- NbPd2 in Immm, +1.2% biaxial strain parallel to (001): PET-OMat-S (machine-learned potential) average volume per atom 16.2 Å^3/atom
- PtNb2S6 in C2/m: r²SCAN+D3(BJ) unit-cell edge length a 11.84 angstrom, cell length b 3.271 angstrom, unit-cell parameter c 9.916 angstrom, density 5.507 g/cm^3, mean nearest-neighbour distance 2.396 angstrom, interaxial angle β in the conventional cell 115.8 degrees
- TlPbGeO3F in P-6m2, P = 10 GPa: LAK calculated E_g 2.07 eV
- Au4Cu3 in Immm: optB88-vdW (remark: doubtful: it includes the strain energy of another functional's geometry) formation energy per atom -0.01 eV atom⁻¹